DFT results

compound	space group	system	method	remark	substitutional energy [eV]
rhodium nickel phosphide RhNiP	P4/nmm	Al dopant on a Ni site, 1 in 8	r2SCAN+rVV10	-	1.7
Sn2Ca6NS	Fm-3m	In dopant on a Sn site, 1 in 8	DFT-PBEsol	doubtful	1.0
L1₂-ordered AgPt3	-	Zn dopant on a Pt site, 1 in 24	DFT-r2SCAN	-	-0.8
yttrium hexaboride	Pm-3m	Pd dopant on an Y site, 1 in 4	DFT-PBEsol	-	3.9